Simulation summary

According to PBEsol on HSE06 geometries, a pair made of F at an interstitial site and H at an interstitial site in monoclinic HfO₂ (charge +1, spin 1/2, about C1 symmetry, nucleus: F with 2 O at 2.12 to 2.29 Å and 3 Hf at 2.22 to 2.48 Å, part of the defect, 2.12 Å from the atom with the most spin) has a net spin on the atom (in its Voronoi cell) of 0.091 electrons.